- B4 W1 Y1 (Pbam, #55), Zr dopant on an Y site, 1 in 8: MS0 calculated highest occupied to lowest unoccupied eigenvalue gap 0.000 eV
- Pb4 Se3 Te1 (Imm2, #44), Sb dopant on a Pb site (site 2 of 3), 1 in 16: PBEsol calculated highest occupied to lowest unoccupied eigenvalue gap 0.000 eV
- α-boron, Be on a lattice site (6-fold site), 1 in 48: PBE0 calculated highest occupied to lowest unoccupied eigenvalue gap 1.207 eV, total magnetization of the cell 1 Bohr magnetons, highest spin moment of any atom 0.254 Bohr magnetons
- rocksalt lead sulfide, Re dopant on a Pb site, 1 in 16: HSE06 calculated highest occupied to lowest unoccupied eigenvalue gap 0.000 eV, highest spin moment of any atom 2.681 Bohr magnetons
- Cu3Au-type Pd3Sn: N12 calculated highest occupied to lowest unoccupied eigenvalue gap 0.000 eV
- Si7CGe6 (R3), neutral O interstitial, 28-atom cell: PBEsol calculated highest occupied to lowest unoccupied eigenvalue gap 0.520 eV
- Al1 As1 B2 P2 (C2, #5), Se dopant on a P site (next to 2 Al and 2 B), 1 in 12: PBEsol calculated highest occupied to lowest unoccupied eigenvalue gap 0.000 eV
- Cd1 Na1 Sb1 (P4/nmm, #129), Al dopant on a Cd site, 1 in 8: HSE06 calculated highest occupied to lowest unoccupied eigenvalue gap 0.000 eV
- Pt4 S5 Se5 Zr1 (Cm, #8), Bi dopant on a Se site (site 2 of 5), 20% Bi: HSE06+D3(BJ) calculated highest occupied to lowest unoccupied eigenvalue gap 0.000 eV
- 2H-tin disulfide, W dopant on a Sn site, 1 in 9: r2SCAN calculated highest occupied to lowest unoccupied eigenvalue gap 0.181 eV
- In3Ga2As5 (C2), Te substituting for As (site 2 of 3), 1 in 15: r2SCAN-L calculated highest occupied to lowest unoccupied eigenvalue gap 0.000 eV
- zirconium silicate (ZrSiO4) (I41/amd, #141), Cr dopant on a Zr site, 1 in 6: DD-r2SCANH calculated highest occupied to lowest unoccupied eigenvalue gap 2.108 eV, total magnetization of the cell 2 Bohr magnetons, highest spin moment of any atom 2.335 Bohr magnetons
- stannite copper cadmium germanium selenide (I-42m, #121), Bi dopant on a Se site, 1 in 16: r2SCAN calculated highest occupied to lowest unoccupied eigenvalue gap 0.000 eV
- As4 Ni3 Pd1 Ti1 Zr2 (P1, #1), neutral H interstitial defect, 33-atom cell: r2SCAN+rVV10 calculated highest occupied to lowest unoccupied eigenvalue gap 0.000 eV
- Ti4Pt3NiGe4 (P-4m2), B substituting for Ge (4-fold site), 12.5% B: HSE06 calculated highest occupied to lowest unoccupied eigenvalue gap 0.000 eV
- Br1 H1 S1 Zr1, neutral missing Br atom in a sheet, 48-atom cell: HSE06 calculated highest occupied to lowest unoccupied eigenvalue gap 1.130 eV, total magnetization of the cell 1 Bohr magnetons, highest spin moment of any atom 0.081 Bohr magnetons
- As1 Pd1 Zr1 (P63/mmc, #194), Hf dopant on a Zr site (site 1 of 2), 1 in 16: HSE06 calculated highest occupied to lowest unoccupied eigenvalue gap 0.132 eV
- CaMn2NAs (Cmcm), neutral B interstitial, 30-atom cell: r2SCAN calculated highest occupied to lowest unoccupied eigenvalue gap 0.150 eV
- As2 Ge2 Te5 (P-3m1, #164), In dopant on a Te site (next to 3 As), 1 in 20: HSE06 calculated highest occupied to lowest unoccupied eigenvalue gap 0.000 eV
- beta-PbO2 (P42/mnm), C substituting for O, 12.5% C: r2SCAN+rVV10 calculated highest occupied to lowest unoccupied eigenvalue gap 0.000 eV
- Ru3 Sn7 (Im-3m, #229): HSE06 calculated highest occupied to lowest unoccupied eigenvalue gap 0.000 eV
- Sr2Sb2O7 (Imma), N substituting for O (site 2 of 3), 1 in 28: SOGGA11 calculated highest occupied to lowest unoccupied eigenvalue gap 0.579 eV
- Mg3 Pb4 S3 Se4 (Cm, #8), Cl dopant on a Se site (site 4 of 4), 1 in 12: LDA calculated highest occupied to lowest unoccupied eigenvalue gap 0.000 eV
- CZTS (Cu2ZnSnS4) (I-4, #82), Rh dopant on a Zn site, 1 in 4: PBEsol calculated highest occupied to lowest unoccupied eigenvalue gap 0.000 eV